{"formula": "monoclinic (P21/c) Hf0.5Zr0.5O2 with Al on 6.25% of the cation sites, Gd on 6.25% of the cation sites and compensating vacancies on 3.12% of the O sites", "case": "stress-free, one quasi-random Hf14Zr14Al2Gd2O62 cell", "xc": "r²SCAN", "remark": "a more distorted form of the stress-free monoclinic phase is lower", "one third of the trace of the static dielectric tensor at fixed strain": 18.8, "lowest principal low-frequency permittivity at constant strain, electronic plus ionic": 16.1, "intermediate principal static dielectric constant (strain-clamped)": 19.3, "largest principal static ε_r at constant strain": 21.1}
{"formula": "the gas-phase ion-pair formation e⁻ + 2-C4F8 → CF3CFCF⁺ (rearranged) + CF3⁻ + e⁻", "case": "parent molecule: (E)-octafluoro-2-butene", "xc": "B2GP-PLYP-D3(BJ)//ωB97X-D3(BJ)", "remark": "not checked against measurements", "minimum energy thermochemically required for the reaction at 0 K [eV]": 10.06}